Calculated properties

formula, symmetry, case, method, result
Cd3Zn2S3Se2, Cm, "+2.25% uniaxial strain along [001], other dimensions held", PBEsol, theoretical smallest direct gap 0.858 eV
Rh, Fm-3m, at 9 GPa, PBE, DOS within ~0.2 eV of E_F 1.218 states/eV per atom; mean Fermi velocity ⟨v_F⟩ 6.437 10⁵ m/s
InGaAs2, R-3m, -, PBEsol, V/N 20.6 Å^3/atom
WMoSTe₃, P3m1, -, rev-vdW-DF2, lowest ω_opt(Γ) (< 0 if imaginary) 26.06 cm^-1